Calculated properties

Q: What does HSE06+D3 give for C₂₈H₁₄S₂ in P-1?
A: The a is 8.714 Å, the b is 10.07 Å, the lattice parameter c is 11.63 Å, the density is 1.491 g/cc and the mean nearest-neighbor separation is 1.213 Å.

Task: estimate the r2SCAN meta-GGA result for MgPt4Zn3 in I4/mmm.
Answer: a 4.066 Å, lattice parameter c 14.00 Å, density 14.36 g/cc, mean nearest-neighbor separation 2.668 Å, smallest first-neighbour distance of zinc 2.655 Å and longest Zn–X distance (X = first-shell neighbor) 2.875 Å